Within r²SCAN, Mg3AlP3 [P63mc] is found to have a calculated VBM–CBM gap of 1.19 eV.